Computed values

We ran PBEsol+DMFT on LaCr$_4$Se$_8$ in R-3m and found that its largest screened d-shell local moment in the paramagnetic phase is 3.097 μB and its instantaneous d-shell moment (maximum over sites) is 3.341 μB.

We ran r2SCAN+rVV10 on CoS$_2$O$_6$F$_2$ (cobalt(II) fluorosulfate) in P-3 and found that its largest on-site spin moment is 2.687 μB.

We ran TM on Zr4V2C3N3 in P3m1 and found that its near-Fermi-level density of states (DOS, window half-width ≈ 0.4 eV) is 0.417 states/eV per atom, its spin polarisation near the Fermi level is 23.70 % and its largest on-site spin moment is 1.440 μB.

We ran BEEF-vdW on K substituting for Sr in Sr2Pt3NiAl4 in C222 (1 in 6) (remark: doubtful: it includes the strain energy of another functional's geometry) and found that its substitution energy is 1.84 eV.

We ran TM on the (11-20) surface of Zn2WMoN4 in P-6m2 (5.8 Å film) and found that its vacuum work function is 4.00 eV.

When a neutral N vacancy in YTiNO2 in I212121 (40-atom cell) is calculated with HSE06, the calculated largest energy gap near the Fermi level is 1.178 eV and the calculated electronic gap between occupied and empty levels is 0.000 eV.

When the (010) surface of HfZr2N in Immm (8.8 Å film) is calculated with r2SCAN+SOC, the γ$_{surf}$ is 1.82 J m-2.

We ran r2SCAN on the (11-20) surface of Mg$_3$Y$_4$Bi in R-3m (10.6-Å-thick slab) and found that its γ$_{surf}$ is 0.89 J m-2.

When the (001) surface of Ti$_2$Rh in I4/mmm (9.7-Å-thick slab) is calculated with HSEsol, the vacuum work function is 4.39 eV.

When a neutral vacant silicon site (Va$_{\mathrm{Si}}$) in ordered Ta$_{0.5}$Nb$_{0.5}$SiP in P4mm (simulation box of 24 atoms) is calculated with PBEsol, the near-Fermi-level density of states (DOS, window half-width ≈ 0.4 eV) is 0.337 states/eV per atom.

When the (001) surface of WIr$_2$Al$_8$ in Immm (16.5-Å-thick slab) is calculated with TM, the vacuum work function is 4.76 eV.

We ran PBEsol on a film with its surfaces parallel to the (110) planes of TiMoGe$_4$ (approximately 8 Å thick, indexed in the ordered unit cell, with Al on the outermost Ge sites) and found that its vacuum work function is 4.17 eV.

We ran r2SCAN on a neutral Ta-on-Cu antisite in Ta5Cu4Ge4 in P-1 (26-atom cell) and found that its average outward relaxation of the first-neighbor shell around the defect is 0.040 Å and its greatest distance moved by any host atom is 0.120 Å.

When Zr substituting for Sr in SrZn4Si3 in P4/mmm (1 in 4) is calculated with PET-MAD-S 1.6 (machine-learned potential), the substitution energy is 1.96 eV.

When a substitutional aluminum impurity at the zinc site (Al$_{\mathrm{Zn}}$) (site 1 of 2) in HgZn$_2$S$_3$ in R3m (substituted fraction x = 1/8) is calculated with r2SCAN+rVV10, the substitution energy is 0.46 eV.

We ran r2SCAN on the (100) surface of Sr2MgRhO6 in I4/m (5.5 Å film) (remark: not the ground state) and found that its conduction band minimum below the vacuum level is 5.54 eV.

We ran MACE-MPA-0 (machine-learned potential) on a substitutional silicon impurity at the gallium site (Si$_{\mathrm{Ga}}$) in Cu$_2$MnGaSe$_4$ in I-42m (substituted fraction x = 1/4) and found that its substitution energy is 0.48 eV.

When CdAlInO4 in Imma is calculated with r2SCAN, the electron effective mass m* is 0.26 m_0.

We ran HSE06 on a substitutional ruthenium impurity at the rhodium site (Ru$_{\mathrm{Rh}}$) (site 1 of 2) in La$_8$Rh$_5$Co in I-4 (substituted fraction x = 1/10) and found that its substitution energy is 1.44 eV.

We ran AM05 on a substitutional bismuth impurity at the magnesium site (Bi$_{\mathrm{Mg}}$) in chalcopyrite magnesium silicon arsenide (substituted fraction x = 1/16) (remark: doubtful: it includes the strain energy of another functional's geometry) and found that its substitution energy is 2.50 eV.

When a neutral vacant platinum site (Va$_{\mathrm{Pt}}$) (site 5 of 5) in MgHfPt$_{14}$ in P4/mmm (32-atom cell, chemical potentials of the pure elements) is calculated with optB88-vdW (remark: doubtful: it includes the strain energy of another functional's geometry), the energy of formation is 1.10 eV.

We ran HISS on the (110) surface of TiTaNiAu in P4mm (9.0-Å-thick slab) and found that its vacuum work function is 4.75 eV.

We ran r2SCAN+D3(BJ) on a substitutional titanium impurity at the bismuth site (Ti$_{\mathrm{Bi}}$) (next to 6 Te) in Bi$_2$Sb$_4$Se$_3$Te$_6$ in P3m1 (substituted fraction x = 1/6) and found that its calculated electronic gap between occupied and empty levels is 0.000 eV.

When the (110) surface of MnAu2Zn in Fm-3m (4.4 Å film) is calculated with optPBE-vdW, the magnetic moment is 1.11 μ_B/atom.